Computed values

With r²SCAN, we obtain for CHf3N3Zr (space group I4mm) a density of states within about 0.2 eV of the Fermi energy of 0.257 states/eV per atom.
Calculations on CdNa2O6Se2 (space group R-3m) with r²SCAN yield a volumetric mass density of 4.253 g/cm³, an average nearest-neighbor distance ⟨d_NN⟩ of 1.890 Å, a length of lattice vector a of 5.607 Å, a c of 17.74 Å and an average Na-site bond length (9 nearest neighbors) of 2.803 Å.